{"formula": "In₂TeSe", "sg": "R3m", "case": "2D sheet, 1L", "xc": "r2SCAN+D3(BJ)", "remark": "doubtful", "electron affinity (EA) [eV]": 4.0}
{"formula": "PdPtS₄", "sg": "P2/m", "case": "2D sheet, 1L", "xc": "PBE+D3(BJ)", "electron affinity (EA) [eV]": 5.2}
{"formula": "CaCN₂ (calcium cyanamide)", "sg": "R3̄m", "case": "(112̄0) slab, 7.4 Å thick film", "xc": "DFT-PBE", "electron affinity (EA) [eV]": 1.7}
{"formula": "(112̄0) 2H-aluminum nitride surface", "case": "4.7 Å thick film", "xc": "r2SCAN+D4", "electron affinity (EA) [eV]": 2.9, "observed": "AlN (wurtzite, P63mc): electron affinity 1.9 eV (298 K)"}
{"formula": "half-Heusler TiCoSb", "sg": "F-43m", "case": "(110) surface, 6.2 Å film", "xc": "DFT-PBE", "electron affinity (EA) [eV]": 4.2}
{"formula": "(112̄0) TaLaMg₂O₆ surface", "sg": "R3̄", "case": "11.1 Å thick film", "xc": "RPBE", "electron affinity (EA) [eV]": 1.5}
{"formula": "MgZn2O3", "sg": "P3m1", "case": "(11-20) surface, 8.0 Å film", "xc": "DFT-PBE", "electron affinity (EA) [eV]": 3.8}
{"formula": "AlCl₃ (aluminium chloride)", "case": "neutral antisite Al on the Cl sublattice in a sheet, supercell of 32 atoms", "xc": "DFT-PBEsol", "remark": "doubtful", "electron affinity (EA) [eV]": 3.3}
{"formula": "(001) rock-salt thallium(I) iodide surface", "case": "7.1 Å thick film", "xc": "DFT-PBE", "electron affinity (EA) [eV]": 2.6, "observed": "TlI (Cmcm): electron affinity 3 eV"}
{"formula": "beta-V2O5", "sg": "P21/m", "case": "sheet, 2 layers", "xc": "DFT (r2SCAN)", "electron affinity (EA) [eV]": 7.3, "observed": "V2O5 (Pmmn): electron affinity 6.46 eV"}
{"formula": "(112̄0) Ga₃PAsSb surface", "sg": "P3m1", "case": "6.1 Å thick film", "xc": "hybrid DFT (HSE06)", "electron affinity (EA) [eV]": 4.6}
{"formula": "As (arsenic)", "case": "2D sheet", "xc": "DFT (r2SCAN)", "remark": "doubtful: the cell's symmetry or starting geometry may have kept it from a lower structure", "electron affinity (EA) [eV]": 3.8}
{"formula": "(001) Ge₂Si₃ surface", "sg": "C2/m", "case": "slab thickness 10.7 Å, H-passivated", "xc": "DFT-PBE", "electron affinity (EA) [eV]": 3.6}
{"formula": "(100) alpha-PbO2-type germania surface", "sg": "Pbcn", "case": "8.6 Å thick film", "xc": "HSE06@PBE", "electron affinity (EA) [eV]": 6.2}
{"formula": "MnBi2Se2Te2", "sg": "R3m", "case": "sheet, 2 layers", "xc": "DFT (LDA)", "remark": "doubtful", "electron affinity (EA) [eV]": 5.2}
{"formula": "(112̄0) Sn₂GeSi surface", "sg": "P3m1", "case": "slab thickness 8.6 Å, H-passivated", "xc": "DFT (LDA)", "electron affinity (EA) [eV]": 3.7}
{"formula": "(110) zircon-type hafnium silicate surface", "case": "9.4 Å thick film", "xc": "DFT-PBE", "electron affinity (EA) [eV]": 3.5}
{"formula": "Sn₃SSe₅", "sg": "P31m", "case": "2D sheet, 1L", "xc": "DFT (LDA)", "remark": "doubtful", "electron affinity (EA) [eV]": 5.5}
{"formula": "O2-LiCoO2", "sg": "P63mc", "case": "(11-20) surface, 7.0 Å film", "xc": "PBE+U", "electron affinity (EA) [eV]": 4.3}
{"formula": "(112̄0) TaGe₂Sb surface", "sg": "R3m", "case": "3.7 Å thick film", "xc": "PW91", "electron affinity (EA) [eV]": 4.4}
{"formula": "Al2PCl", "sg": "Pmn21", "case": "sheet, 2 layers", "xc": "r2SCAN+D3(BJ)", "electron affinity (EA) [eV]": 5.4}
{"formula": "GeS2", "sg": "P42/nmc", "case": "sheet, 2 layers", "xc": "PBEsol+D3", "electron affinity (EA) [eV]": 4.4}
{"formula": "ZrHfSe₄", "case": "2D sheet", "xc": "hybrid DFT (HSE06)", "electron affinity (EA) [eV]": 4.9}
{"formula": "(112̄0) AlGa₂P₂Sb surface", "sg": "P3m1", "case": "6.1 Å thick film", "xc": "PW91", "electron affinity (EA) [eV]": 4.7}